| Formula | Symmetry | Case | Method | Surface energy [J/m2] |
|---|---|---|---|---|
| Sr2Sc5In3O2 | I4/mmm | (001) surface | r²SCAN | 0.38 |
| Ni3Ga2Ge | P-6m2 | (0001) surface, another cut, no spin | r²SCAN | 1.59 |
| BaCu4O4 (101) | P4/nbm, #125 | - | r²SCAN | 0.64 |
| La2CoCu2 (131) | Cmcm, #63 | no spin | GGA-PBEsol | 0.91 |